r²SCAN predicts that a (211) slab of Co3CdN [Pm-3m] has a surface energy of 1.68 J/m2.
r²SCAN gives O_{i} in Mg2Pt6B [P4/mmm] (remark: with the framework broken) a binding energy of one added O atom of 1.12 eV.